DFT results

TiSi2 (Cmcm), randomly distributed substitutional Si on Ti sites, 6.1 defects per 100 lattice sites, i.e. 18% of the Ti sublattice by DFT-PBEsol (remark: many defects may have changed form on relaxing) => root-mean-square displacement of the atoms from their lattice sites 0.32 Å, largest principal strain against the perfect crystal at equal volume (in any cell, uncertain by up to 2 points) 1.3 %
CuAl (C2/m), randomly distributed substitutional Cu on Al sites, 12.0 defects per 100 lattice sites, i.e. 24% of the Al sublattice by DFT-PBEsol (remark: a cell changed shape, which a film might not allow) => root-mean-square displacement of the atoms from their lattice sites 0.14 Å, largest principal strain against the perfect crystal at equal volume (in any cell, uncertain by up to 2 points) 3.1 %
NiAl (Pm-3m), antisite disorder, long-range order parameter 0.75, where 1 is ordered and 0 random by DFT-PBEsol => root-mean-square displacement of the atoms from their lattice sites 0.19 Å, largest principal strain against the perfect crystal at equal volume (in any cell, uncertain by up to 2 points) 1.7 %
Ta2N (P-3m1), randomly distributed substitutional B on N sites, 12.1 defects per 100 lattice sites, i.e. 36% of the N sublattice by DFT-PBEsol => root-mean-square displacement of the atoms from their lattice sites 0.03 Å, largest principal strain against the perfect crystal at equal volume (in any cell, uncertain by up to 2 points) 0.8 %
WC (P-6m2), randomly distributed substitutional Si on W sites, 11.8 defects per 100 lattice sites, i.e. 24% of the W sublattice by DFT-PBEsol (remark: some light atoms bonded to each other) => root-mean-square displacement of the atoms from their lattice sites 0.20 Å, largest principal strain against the perfect crystal at equal volume (in any cell, uncertain by up to 2 points) 2.7 %
RhSi (Pnma), randomly distributed substitutional Si on Rh sites, 3.0 defects per 100 lattice sites, i.e. 6% of the Rh sublattice by DFT-PBEsol (remark: a cell changed shape, which a film might not allow) => root-mean-square displacement of the atoms from their lattice sites 0.13 Å, largest principal strain against the perfect crystal at equal volume (in any cell, uncertain by up to 2 points) 5.9 %
HfN (Fm-3m), randomly placed O atoms on N sites, 2.9 per 100 lattice sites, or 6% of the N sites by DFT-PBEsol => root-mean-square displacement of the atoms from their lattice sites 0.03 Å, largest principal strain against the perfect crystal at equal volume (in any cell, uncertain by up to 2 points) 0.3 %
NiSi2 (Fm-3m), randomly distributed substitutional C on Si sites, 2.9 defects per 100 lattice sites, i.e. 4% of the Si sublattice by DFT-PBEsol => root-mean-square displacement of the atoms from their lattice sites 0.05 Å, largest principal strain against the perfect crystal at equal volume (in any cell, uncertain by up to 2 points) 0.6 %
MoSi2 (I4/mmm), anti-site disordering, degree of long-range order η = 0.90, 1 for perfect order, 0 for a random alloy by DFT-PBEsol => root-mean-square displacement of the atoms from their lattice sites 0.13 Å, largest principal strain against the perfect crystal at equal volume (in any cell, uncertain by up to 2 points) 0.4 %
Os2Al3 (I4/mmm), randomly distributed substitutional Os on Al sites, 6.0 per 100 lattice sites, i.e. 10% of the Al sublattice, ferromagnetic initialization by DFT-PBEsol => root-mean-square displacement of the atoms from their lattice sites 0.09 Å, largest principal strain against the perfect crystal at equal volume (in any cell, uncertain by up to 2 points) 1.7 %
TaSi2 (P6_222), Si lattice sites left vacant at random, 12.2 defects per 100 lattice sites, i.e. 18% of the Si sublattice by DFT-PBEsol => root-mean-square displacement of the atoms from their lattice sites 0.27 Å, largest principal strain against the perfect crystal at equal volume (in any cell, uncertain by up to 2 points) 0.8 %
CoSi (P2_13), randomly distributed substitutional Ge on Si sites, 12.0 defects per 100 lattice sites, i.e. 24% of the Si sublattice by DFT-PBEsol => root-mean-square displacement of the atoms from their lattice sites 0.04 Å, largest principal strain against the perfect crystal at equal volume (in any cell, uncertain by up to 2 points) 0.1 %
CuAl2 (I4/mcm), O atoms randomly occupying interstitial sites, defect-to-lattice-site ratio 2.9:100 by DFT-PBEsol => root-mean-square displacement of the atoms from their lattice sites 0.08 Å, largest principal strain against the perfect crystal at equal volume (in any cell, uncertain by up to 2 points) 1.0 %, mean number of Al neighbors of an interstitial 4
Ru2Si (Pnma), Ru lattice sites left vacant at random, 6.2 defects per 100 lattice sites, i.e. 9% of the Ru sublattice by DFT-PBEsol => root-mean-square displacement of the atoms from their lattice sites 0.23 Å, largest principal strain against the perfect crystal at equal volume (in any cell, uncertain by up to 2 points) 2.9 %
TaN (P-6m2), randomly distributed substitutional Al on Ta sites, 11.8 defects per 100 lattice sites, i.e. 24% of the Ta sublattice by DFT-PBEsol => root-mean-square displacement of the atoms from their lattice sites 0.12 Å, largest principal strain against the perfect crystal at equal volume (in any cell, uncertain by up to 2 points) 1.0 %
Al2Lu (Fd-3m), randomly placed Lu atoms on Al sites, 5.9 per 100 lattice sites, or 9% of the Al sites by DFT-PBEsol => root-mean-square displacement of the atoms from their lattice sites 0.09 Å, largest principal strain against the perfect crystal at equal volume (in any cell, uncertain by up to 2 points) 0.4 %
ZrN (Fm-3m), N lattice sites left vacant at random, 2.9 defects per 100 lattice sites, i.e. 6% of the N sublattice by DFT-PBEsol => root-mean-square displacement of the atoms from their lattice sites 0.03 Å, largest principal strain against the perfect crystal at equal volume (in any cell, uncertain by up to 2 points) 0.2 %
YSi (Cmcm), Si lattice sites left vacant at random, 6.2 defects per 100 lattice sites, i.e. 12% of the Si sublattice by DFT-PBEsol => root-mean-square displacement of the atoms from their lattice sites 0.06 Å, largest principal strain against the perfect crystal at equal volume (in any cell, uncertain by up to 2 points) 1.9 %
Mo2N (I41/amd), randomly placed O atoms on N sites, 12.0 per 100 lattice sites, or 36% of the N sites by DFT-PBEsol (remark: the perfect host distorts too; even the perfect host changes shape in PBEsol, so it may not keep this structure; a cell changed shape, which a film might not allow) => root-mean-square displacement of the atoms from their lattice sites 0.11 Å, largest principal strain against the perfect crystal at equal volume (in any cell, uncertain by up to 2 points) 4.4 %
Ru2Al3 (I4/mmm), randomly placed Ru vacancies, 6.0 per 100 lattice sites, or 15% of the Ru sites by DFT-PBEsol => root-mean-square displacement of the atoms from their lattice sites 0.09 Å, largest principal strain against the perfect crystal at equal volume (in any cell, uncertain by up to 2 points) 1.3 %
Al3Zr (I4/mmm), anti-site disordering, D023 phase, LRO parameter η = 0.49, with 1 fully ordered and 0 fully disordered by DFT-PBEsol (remark: a cell changed shape, which a film might not allow) => root-mean-square displacement of the atoms from their lattice sites 0.23 Å, largest principal strain against the perfect crystal at equal volume (in any cell, uncertain by up to 2 points) 5.2 %
TiSi (Pnma), anti-site disordering, degree of long-range order η = 0.90, 1 for perfect order, 0 for a random alloy by DFT-PBEsol => root-mean-square displacement of the atoms from their lattice sites 0.19 Å, largest principal strain against the perfect crystal at equal volume (in any cell, uncertain by up to 2 points) 1.4 %
IrAl (Pm-3m), randomly placed Cu atoms on Al sites, 11.8 per 100 lattice sites, or 24% of the Al sites by DFT-PBEsol => root-mean-square displacement of the atoms from their lattice sites 0.03 Å, largest principal strain against the perfect crystal at equal volume (in any cell, uncertain by up to 2 points) 0.1 %
Co (P63/mmc), randomly placed P atoms on Co sites, 6.2 per 100 lattice sites, begun with parallel moments by DFT-PBEsol => root-mean-square displacement of the atoms from their lattice sites 0.07 Å, largest principal strain against the perfect crystal at equal volume (in any cell, uncertain by up to 2 points) 0.5 %
Ta (Im-3m), randomly placed P atoms on Ta sites, 3.0 per 100 lattice sites by DFT-PBEsol => root-mean-square displacement of the atoms from their lattice sites 0.11 Å, largest principal strain against the perfect crystal at equal volume (in any cell, uncertain by up to 2 points) 0.8 %
CaSi (Cmcm), Ca lattice sites left vacant at random, 6.2 defects per 100 lattice sites, i.e. 12% of the Ca sublattice by DFT-PBEsol => root-mean-square displacement of the atoms from their lattice sites 0.12 Å, largest principal strain against the perfect crystal at equal volume (in any cell, uncertain by up to 2 points) 0.8 %
RuSi (Pm-3m), randomly placed Si atoms on Ru sites, 6.1 per 100 lattice sites, or 12% of the Ru sites by DFT-PBEsol (remark: many defects may have changed form on relaxing; not fully relaxed) => root-mean-square displacement of the atoms from their lattice sites 0.27 Å, largest principal strain against the perfect crystal at equal volume (in any cell, uncertain by up to 2 points) 0.8 %
WSi2 (I4/mmm), anti-site disordering, degree of long-range order η = 0.90, 1 for perfect order, 0 for a random alloy by DFT-PBEsol => root-mean-square displacement of the atoms from their lattice sites 0.12 Å, largest principal strain against the perfect crystal at equal volume (in any cell, uncertain by up to 2 points) 0.3 %
Al3Ti (I4/mmm), Ti lattice sites left vacant at random, D0_22 phase, defects on 25% of Ti sites, or 6.2 per 100 total sites by DFT-PBEsol => root-mean-square displacement of the atoms from their lattice sites 0.07 Å, largest principal strain against the perfect crystal at equal volume (in any cell, uncertain by up to 2 points) 1.2 %
ScSi (Cmcm), Si lattice sites left vacant at random, 6.2 defects per 100 lattice sites, i.e. 12% of the Si sublattice by DFT-PBEsol => root-mean-square displacement of the atoms from their lattice sites 0.05 Å, largest principal strain against the perfect crystal at equal volume (in any cell, uncertain by up to 2 points) 1.2 %
NbSi2 (P6222), randomly placed Nb vacancies, 12.2 per 100 lattice sites, or 37% of the Nb sites by DFT-PBEsol => root-mean-square displacement of the atoms from their lattice sites 0.24 Å, largest principal strain against the perfect crystal at equal volume (in any cell, uncertain by up to 2 points) 2.0 %
Al6Re (Cmcm), antisite disorder, long-range order parameter 0.00, where 1 is ordered and 0 random by DFT-PBEsol (remark: the perfect host distorts too; the lattice partly rebuilt itself on relaxing; a cell changed shape, which a film might not allow; not fully relaxed) => root-mean-square displacement of the atoms from their lattice sites 0.88 Å, largest principal strain against the perfect crystal at equal volume (in any cell, uncertain by up to 2 points) 4.7 %